According to PBEsol, the wurtzite AlN (10-10) surface (thickness t = 8.1 Å) has an ionization energy of 5.7 eV. In experiments on AlN (P63mc), the ionisation energy is 9.5 eV (air-exposed epitaxial film, unchanged after sputter and anneal, synchrotron ARUPS).